DFT results

Crystal	Space group	Case	Method	Formation energy from the elements [eV/atom]
monoclinic Cu2ZnSnTe3Se	Cm	-	r2SCAN+rVV10	-0.3
rhombohedral K4MgCl6	R-3c	-	r2SCAN	-2.2
tetragonal HeV54	P-4m2	NSP calculation	r2SCAN	0.1
rhombohedral Ni3In2Se2	R-3m	-	PBEsol	-0.4